First-principles data

Calculations on a single TiOCl2 sheet adopting the NbOI2 crystal structure (after relaxation of an initially polar structure) with r2SCAN+rVV10 (remark: this method missed its lab check; another form is lower than the polar one) yield a metal off-centering along the M–O chain direction of 0.190 Å. With DFT (LDA), we obtain for a sheet of NbOI2-type NbOClI, Cl side up and I side down (after relaxation of an initially polar structure) (remark: the same calculation in r2SCAN+rVV10 missed its lab check; it has no polar well) a metal off-centering along the M–O chain direction of 0.000 Å.